Calculations on interstitial nitrogen (Nᵢ) in monoclinic ZrO₂ (P2₁/c, No. 14) (total magnetization (μB): 1 for q = +2, 0 for q = +1) with DD-r²SCAN (remark: such values missed their lab check) yield a classical (Franck-Condon) emission energy for radiative electron capture at charge +2 of 1.39 eV and a vertical excitation energy from the defect level to the CBM, initial charge state +1 of 5.32 eV. Calculations on substitutional germanium on the zinc site (Ge(Zn)) in zincblende ZnSe (F4̄3m, No. 216) (total magnetization (μB): 0 for q = +2, 1 for q = +1) with HISS (remark: such values missed their lab check) yield a classical (Franck-Condon) emission energy for radiative electron capture at charge +2 of 0.79 eV, a vertical excitation energy from the defect level to the CBM, initial charge state +1 of 2.08 eV, an Eem for hole capture at q = +1 (vertical, if radiative) of 0.78 eV and a Franck-Condon photoionization energy for hole release from charge +2 of 2.08 eV. With HISS, we obtain for a vacancy of O next to a vacancy of O in HfZrO4 (Pc) (on the O site with 2 Hf + 1 Zr neighbours at a mean 2.11 Å and the O site with 2 Hf + 2 Zr neighbours at a mean 2.19 Å, net spin 1 μB at charge +3 and 0 μB at charge +2, in a metastable form at charge +3) (remark: one charge is never the lowest (negative U); the pair isn't bound at some charges; the host also self-traps holes; such values missed their lab check) an Eem for hole capture at q = +2 (vertical, if radiative) of 3.12 eV and a Franck-Condon photoionization energy for hole release from charge +3 of 5.24 eV. With HSE06, we obtain for substitutional aluminum on the silicon site complexed with substitutional zirconium on the silicon site (Al(Si)–Zr(Si)) in alpha-quartz SiO₂ (total magnetization (μB): 1 for q = 0, 0 for q = -1) (remark: the pair isn't bound at some charges; such energies were too low in their lab check) a classical (Franck-Condon) emission energy for radiative electron capture at charge 0 of 4.65 eV, a vertical excitation energy from the defect level to the CBM, initial charge state -1 of 7.24 eV, an Eem for hole capture at q = -1 (vertical, if radiative) of 0.59 eV and a Franck-Condon photoionization energy for hole release from charge 0 of 3.17 eV. Calculations on substitutional nitrogen on the oxygen site complexed with antisite zinc on the gallium sublattice (N(O)–Zn(Ga)) in InGaZnO₄ (P2/m, No. 10) (ordered-cation cell, O site, neighbours 2 Ga + 2 Zn, d_avg = 1.99 Å, M = 2 μB (q = 0), M = 1 μB (q = -1), metastable at q = -1) with HSE06 (remark: one charge is never the lowest (negative U); the pair isn't bound at some charges; such energies were too low in their lab check) yield a classical (Franck-Condon) emission energy for radiative electron capture at charge 0 of 0.90 eV, a vertical excitation energy from the defect level to the CBM, initial charge state -1 of 2.47 eV, an Eem for hole capture at q = -1 (vertical, if radiative) of 0.55 eV and a Franck-Condon photoionization energy for hole release from charge 0 of 2.12 eV. Calculations on Au on Al's site in alpha-Al2O3 (R-3c) (net spin 2 μB at charge 0 and 1 μB at charge -1) with HSE06 (remark: such energies were too low in their lab check) yield a classical (Franck-Condon) emission energy for radiative electron capture at charge 0 of 3.00 eV, a vertical excitation energy from the defect level to the CBM, initial charge state -1 of 5.78 eV, an Eem for hole capture at q = -1 (vertical, if radiative) of 2.33 eV and a Franck-Condon photoionization energy for hole release from charge 0 of 5.11 eV. With DD-r²SCAN, we obtain for substitutional chromium on the aluminum site (Cr(Al)) in w-AlN (total magnetization (μB): 4 for q = -1, 5 for q = -2) (remark: such values missed their lab check) a classical (Franck-Condon) emission energy for radiative electron capture at charge -1 of 0.23 eV, a vertical excitation energy from the defect level to the CBM, initial charge state -2 of 1.76 eV, an Eem for hole capture at q = -2 (vertical, if radiative) of 4.89 eV and a Franck-Condon photoionization energy for hole release from charge -1 of 6.42 eV. Calculations on Mg on C's site next to interstitial H in C (Fd-3m) (net spin 2 μB at charge +1 and 1 μB at charge 0) with HISS (remark: such values missed their lab check) yield a classical (Franck-Condon) emission energy for radiative electron capture at charge +1 of 4.37 eV, a vertical excitation energy from the defect level to the CBM, initial charge state 0 of 4.82 eV, an Eem for hole capture at q = 0 (vertical, if radiative) of 1.20 eV and a Franck-Condon photoionization energy for hole release from charge +1 of 1.65 eV.